- NH₂/H:4H-SiC(0001̄), with each top-layer C bonded to a single H, associative (non-dissociative) adsorption at 1.02 nm⁻²: HSE06-D3//r²SCAN+rVV10 (remark: not checked against measurements; at best metastable, as a reacted form is lower in r2SCAN+rVV10; a bond of the surface opens) adsorption energy (negative if bound) -0.35 eV
- atomic O adsorbed as a layer on the Si- and Ti-terminated (0001) face of Ti₅Si₃, oxygen coverage 10.4 nm⁻²: rev-vdW-DF2 (remark: this method missed its lab check on pure metals; metastable, as a structure with one of the layer's atoms under the surface lies lower) per-O average adsorption energy relative to gaseous H₂O minus gaseous H₂, negative if exothermic -1.71 eV
- clean (110) facet of RuAl, ordered monolayer of the carboxylic acid C7H5F9O2 (R-COOH → RCOO* + ½ H2, R = 1H,1H,2H,2H-perfluorohexyl): BEEF-vdW on rev-vdW-DF2 geometries (remark: this kind of calculation missed its lab check; r2SCAN+rVV10's magnetism here may be an artefact) molecular areal density of lowest energy per molecule (candidates 2.28, 2.66 and 3.19) 3.19 molecules/nm²
- a-SiO₂ (4.1 OH/nm²), reaction O-H* + O-GeMe3* → (O)2GeMe2* + CH4 (later ligand exchange; following O-H* + GeMe4 → O-GeMe3* + CH4; the grafted Ge is bonded to one O of the surface), lateral cell size 1.45 nm²: HSE06-D3(BJ)//r²SCAN+rVV10 (remark: one patch of a glass that a learned potential made) slab ε_LUMO referenced to the vacuum level (after the step, any evolved gas removed) -1.35 eV
- gallium arsenide, complex of Se replacing As and H at an interstitial site, overall spin moment 0 μB when the defect charge is +2, 1 μB when it is +1, metastable arrangement when it is +1: DD-r²SCAN (remark: one charge is never the lowest (negative U); the pair isn't bound at some charges; such values missed their lab check) E_em^vert (e⁻ capture, initial q = +2) 0.14 eV, vertical excitation energy from the defect level to the CBM, initial charge state +1 0.82 eV, vertical emission energy for recombination of a valence band hole with the defect in charge state +1 0.53 eV, vertical photoionization energy for hole emission from charge state +2 1.21 eV
- H₂O adsorbed on Ir(111) already carrying 2.9 CH₂CHCH₂ adsorbates per square nanometre, lateral cell area: 1.03 nm²: RPBE//rev-vdW-DF2 (remark: the same calculation in rev-vdW-DF2 missed its lab check on clean surfaces) adsorption energy E_ads (negative = bound) 0.06 eV
- cubic trimolybdenum silicide in Pm3̄n, No. 223, Hf replacing Si: r²SCAN (remark: not checked against measurements) Hf impurity formation energy, referenced to bulk Hf and bulk Si 2.24 eV
- reaction Ti(CH3CH(CH3)O)4(g) + 2 Al(N(CH3)2)3(g) → TiAl(s) + AlH(N(CH3)2)2(g) + 4 CH3CHCH2(g) + 4 HCN(g) + 4 CO(g) + 23/2 H2(g): ωB97M-V with measured sublimation enthalpies and rev-vdW-DF2's formation energy of the solid (remark: this method missed its lab check) heat of reaction at 298 K (ΔH) 19.38 eV
- SiMe3(NHSiMe3) adsorbed on hydroxylated bixbyite In2O3(111), with 3.4 bridging OH per nm², associative (non-dissociative) adsorption at 0.56 nm⁻²: rev-vdW-DF2//r²SCAN+rVV10 (remark: not checked against measurements) adsorption energy (negative if bound) -0.86 eV
- monoclinic Al₇BN₈ in Cm, No. 8, Fe replacing Al, atomically ordered alloy, substitution at the 4b Wyckoff site, 4 neighbouring N atoms, average site–N distance 1.90 Å: r²SCAN with HSE06 band edges (remark: such peaks were too low in GaN; this method missed its lab check on levels) emission peak energy for radiative hole capture in charge state -1 2.63 eV
- beta-silicon nitride in P6₃/m, No. 176, complex of a missing N atom and H at an interstitial site, 3-fold Si-coordinated N site, mean distance 1.74 Å, total magnetic moment 1 μB for q = -1 and 0 μB for q = -2, metastable configuration for q = -2: HISS (remark: one charge is never the lowest (negative U); this method missed its lab check) (-/2-) thermodynamic transition level above the valence band edge 4.61 eV, (-/2-) thermodynamic transition level below the conduction band edge 2.01 eV
- α-alumina, complex of F replacing O and Y replacing Al, charge 0, spin 1/2, about C1 symmetry, nucleus: F with 2 Al at 1.72 to 1.86 Å and 1 Y at 2.12 Å, part of the defect, 2.12 Å from the atom with the most spin: HSE06 (remark: this charge is never the stable one; in a test radical the isotropic part was over 25% off the all-electron value) isotropic ¹⁹F hyperfine coupling constant 552 MHz, axial component b of the fluorine-19 hyperfine interaction (A∥ = a_iso + 2b) 81.5 MHz
- bond-breaking step CH₃CH₂OH* → CH₃CHOH* + H* on chlorine-precovered ruthenium (0001), 5.9 Cl nm⁻², lateral cell area: 1.02 nm²: harmonic transition-state theory on RPBE//rev-vdW-DF2 log10(k_f/s⁻¹) at 200 °C -0.1, log10(k_f/s⁻¹) at 300 °C 2.0, log10(k_f/s⁻¹) at 400 °C 3.5, log10 of the reverse rate constant in s⁻¹ at 300 °C, per site at unit coverages 9.1
- substitutional N on the O site near the interface of Al₂O₃ on GaN(0001), interface 2, GaN (0001̄) (N face)/amorphous Al₂O₃, d = 1.1 Å into the Al₂O₃, site bonded to 3 Al atoms: TASK (remark: one site in one model; one charge is only metastable; the same calculation in HSE06 missed its lab check) thermodynamic charge-state transition energy (+1/0) from the valence band top of GaN -0.16 eV
- TaN in P-6m2, WC-type structure, in tension along [2-1-13], other stresses relaxed: r²SCAN interatomic distance of the most elongated Ta-N neighbor pair at 0% strain in tension 2.226 Å, interatomic distance of the most elongated Ta-N neighbor pair at 1% strain in tension 2.244 Å, interatomic distance of the most elongated Ta-N neighbor pair at 2.5% strain in tension 2.272 Å, interatomic distance of the most elongated Ta-N neighbor pair at 5% strain in tension 2.320 Å, interatomic distance of the most elongated Ta-N neighbor pair at 7.5% strain in tension 2.370 Å, interatomic distance of the most elongated Ta-N neighbor pair at 10% strain in tension 2.420 Å
- dissociation of adsorbed SiHI₂ into SiHI* and I* on Si-terminated Mo₅Si₃(110): harmonic transition-state theory on optB88-vdW//rev-vdW-DF2 (remark: the same calculation in rev-vdW-DF2 missed its lab check on barriers) log10(k_f/s⁻¹) at 200 °C 7.5, log10(k_f/s⁻¹) at 300 °C 8.4, log10(k_f/s⁻¹) at 400 °C 9.0, log10 of the reverse rate constant in s⁻¹ at 300 °C, per site at unit coverages 3.1
- gallium nitride, complex of Cd replacing Ga and a missing Ga atom, overall spin moment 2 μB when the defect charge is 0, 3 μB when it is -1, metastable arrangement when it is 0: DD-r²SCAN (remark: the same atoms are lower as another defect; may be a broken-symmetry spin state; the spin is unsure; such values missed their lab check) E_em^vert (e⁻ capture, initial q = 0) 1.86 eV, vertical excitation energy from the defect level to the CBM, initial charge state -1 2.92 eV, vertical emission energy for recombination of a valence band hole with the defect in charge state -1 0.77 eV, vertical photoionization energy for hole emission from charge state 0 1.83 eV
- amorphous In-Zn oxide (In:Zn = 2:1), O atom (bonded to 3 In and 1 Zn; 3.96 Å from the defect) at two interstitial H from a split H2 (charge 0; as one H on metal and a hydroxyl; the metals nearest to either H are Zn at 1.6 Å, Zn at 2.4 Å, In at 2.5 Å, Zn at 2.6 Å and In at 2.7 Å): HSE06 on r²SCAN geometries (remark: such values missed their lab check; a learned potential made the glass) C_Q (e²qQ/h) of ¹⁷O -2.29 MHz
- orthorhombic lutetium monosilicide in Cmcm, No. 63, silicon atoms randomly occupying lutetium lattice sites, c = 6.2/100 per lattice site, or 12% relative to Lu sites only, static ions, directional average: LDA + Kubo-Greenwood on PBEsol geometries (remark: many defects may have changed form on relaxing) residual resistivity ρ_0 119 μΩ cm, specific residual resistivity of the defects ρ_0/c 19 μΩ cm per % of sites
- hexagonal beryllium oxide in P6₃mc, No. 186, WZ, (101̄0)[1̄21̄0] shear loading, other σ_ij = 0: r²SCAN (remark: this method missed its lab check) ideal shear strength (ISS) taken as the first peak in true stress 29.1 GPa, τ_ideal/G 0.175
- selenium-doped In₂O₃ (Ia-3) with [Se_In] = 1.9×10²¹ cm⁻³ (6.25% of that sublattice), charge-neutral periodic doping, site bonded to 6 oxygen atoms, cell fixed to the undoped r2SCAN lattice, dopant site symmetry 1, no spin-orbit interaction: r²SCAN (remark: the same calculation in HSE06 missed its lab check; another form is close in energy, and other methods may prefer it) calculated change in the gap between the host-like VBM and CBM on doping 0.412 eV
- the aqueous cleavage of the Si-C bond of Si(OH)-CH2 at a corner of the cage Si4(CH2)6, whose other corners bear H (a cluster model of SiC) by water, 3 further explicit waters, in pure water, dissociative path: PBE0-D3(BJ)/SMD//B3LYP-D4 (remark: this method missed its lab check) ΔG‡(25 °C, largest rise from reactants or any earlier minimum) 194.8 kJ/mol, base-10 logarithm of the per-bond Eyring rate (s⁻¹) in neat water at 25 °C -21.3
- diamond-cubic Ge in Fd-3m, vacancy of Ge next to interstitial H, at the measured lattice, charge -2, spin 1/2, about Cs symmetry, nucleus: Ge with 4 Ge at 2.45 to 2.46 Å, 4.31 Å from the atom with the most spin, mean of 2 alike: HSE06 (remark: probably depends on the cell's size; sensitive to the k-mesh) spin density integrated over the atom's Voronoi cell 0.017 electrons, net s-electron spin within the atom's projector augmented-wave sphere 0.001 electrons, N_p↑ − N_p↓ in the atom's PAW sphere 0.009 electrons
- aqueous Zr-O scission with F⁻ as the etching species (Zr(OH)F₂-OZr(OH)₃ cluster for ZrO₂), explicit solvation by 3 extra H2O, etchant conc. 1 M, alternate mechanism to the lowest found, via initial addition of the new ligand to the metal: LC-ωPBE-D3(BJ)/SMD//B3LYP-D4 (remark: this method missed its lab check; the metal has fewer neighbors than in many solids, so may react far more easily than its film; the metal may hold too few waters; ωB97M-V's barriers on metals are below measured ones; forms with a further bridge, which can be much lower, were left out) ΔG‡(25 °C, largest rise from reactants or any earlier minimum) 66.4 kJ/mol